r2SCAN gives MnCu₇ [Fm3̄m] an average linear CTE at 100 K of 10.2 ppm/K, an average linear CTE at 200 K of 14.4 ppm/K, an average linear CTE at room temperature of 15.5 ppm/K, an average linear CTE at 400 K of 15.9 ppm/K, an average linear CTE at 500 K of 16.1 ppm/K and an average linear CTE at 700 K of 16.3 ppm/K.
r2SCAN predicts that AlTiN₂ [P4/mmm] has an average linear CTE at 1000 K of 10.7 ppm/K and an average linear CTE at 1300 K of 10.9 ppm/K.